First-principles data

Pt$_2$TiS$_3$Se$_3$ (No. 146); r²SCAN+rVV10; average volume per atom: 21.0 A^3/atom